[r2SCAN meta-GGA] LiBa3NbO6 [R-3c]: field gradient Vzz (Li) = -0.104 ×10²¹ V/m², field gradient's asymmetry (Li) = 0.00, quadrupole coupling size (Li) = 0.100 MHz, highest NQR line (Li) = 0.050 MHz, field gradient Vzz (Ba) = 11.0 ×10²¹ V/m², field gradient's asymmetry (Ba) = 0.89
[r2SCAN meta-GGA] In5Ga2Sn5 [C2/m]: field gradient Vzz (Ga) = 2.38 ×10²¹ V/m², field gradient's asymmetry (Ga) = 0.04, quadrupole coupling size (Ga) = 9.83 MHz, highest NQR line (Ga) = 4.92 MHz
[r2SCAN meta-GGA] MnRh3Zn4 [P4/mmm]: field gradient Vzz (Mn) = -4.94 ×10²¹ V/m², field gradient's asymmetry (Mn) = 0.00, quadrupole coupling size (Mn) = 39.4 MHz, highest NQR line (Mn) = 11.8 MHz
[r2SCAN+rVV10] Na2CeSc2Se6 [C2/m]: field gradient Vzz (Na) = -0.182 ×10²¹ V/m², field gradient's asymmetry (Na) = 0.21, quadrupole coupling size (Na) = 0.458 MHz, highest NQR line (Na) = 0.231 MHz, field gradient Vzz (Ce) = 5.01 ×10²¹ V/m², field gradient's asymmetry (Ce) = 0.18
[r2SCAN meta-GGA] LuCdSn [I4/mmm]: field gradient Vzz (Sn) = 12.8 ×10²¹ V/m², field gradient's asymmetry (Sn) = 0.00
[r2SCAN meta-GGA] AlTa7N8 [Fm-3m]: field gradient Vzz (Al) = 0.00 ×10²¹ V/m²
[r2SCAN meta-GGA] BaRhAgSn2 [I-4m2]: field gradient Vzz (Sn) = 12.3 ×10²¹ V/m², field gradient's asymmetry (Sn) = 0.61
[r2SCAN meta-GGA] HfTi2InN [P4/mmm]: field gradient Vzz (Hf) = -28.1 ×10²¹ V/m², field gradient's asymmetry (Hf) = 0.04, quadrupole coupling size (Hf) = 2291 MHz, highest NQR line (Hf) = 491 MHz, field gradient Vzz (Ti) = -7.73 ×10²¹ V/m², field gradient's asymmetry (Ti) = 0.43
[r2SCAN meta-GGA] Na4AgTeO6 [C2/c]: field gradient Vzz (Ag) = -5.41 ×10²¹ V/m², field gradient's asymmetry (Ag) = 0.54, field gradient Vzz (Te) = 8.09 ×10²¹ V/m², field gradient's asymmetry (Te) = 0.24
[r2SCAN+U] K2RhNp3O12 [P1]: field gradient Vzz (Rh) = -15.2 ×10²¹ V/m², field gradient's asymmetry (Rh) = 0.25
[r2SCAN+rVV10] Tl3Bi2AsTe6 [C2/m]: field gradient Vzz (Bi) = -2.49 ×10²¹ V/m², field gradient's asymmetry (Bi) = 0.34, quadrupole coupling size (Bi) = 25.4 MHz, highest NQR line (Bi) = 4.20 MHz, field gradient Vzz (As) = 0.85 ×10²¹ V/m², field gradient's asymmetry (As) = 0.92
[r2SCAN+rVV10] Tl3In2GaI6 [C2/m]: field gradient Vzz (In) = 0.57 ×10²¹ V/m², field gradient's asymmetry (In) = 0.29, quadrupole coupling size (In) = 10.7 MHz, highest NQR line (In) = 1.77 MHz, field gradient Vzz (Ga) = -0.70 ×10²¹ V/m², field gradient's asymmetry (Ga) = 0.43
[r2SCAN meta-GGA] CsZnBe3F9 [P-6c2]: field gradient Vzz (Cs) = 9.42 ×10²¹ V/m², field gradient's asymmetry (Cs) = 0.00, quadrupole coupling size (Cs) = 0.781 MHz, highest NQR line (Cs) = 0.167 MHz, field gradient Vzz (Zn) = -0.94 ×10²¹ V/m², field gradient's asymmetry (Zn) = 0.00
[r2SCAN meta-GGA] Ba2Ir3ZnSn4 [P-4m2]: field gradient Vzz (Ba) = 4.80 ×10²¹ V/m², field gradient's asymmetry (Ba) = 0.60, quadrupole coupling size (Ba) = 27.4 MHz, highest NQR line (Ba) = 14.5 MHz
[r2SCAN meta-GGA] Ni21SnB20 [Pm-3m]: field gradient Vzz (Sn) = 0.00 ×10²¹ V/m²
[r2SCAN meta-GGA] TiMoN2 [P4/mmm]: field gradient Vzz (Ti) = 1.42 ×10²¹ V/m², field gradient's asymmetry (Ti) = 0.00, quadrupole coupling size (Ti) = 8.45 MHz, highest NQR line (Ti) = 1.81 MHz, field gradient Vzz (Mo) = -2.43 ×10²¹ V/m², field gradient's asymmetry (Mo) = 0.00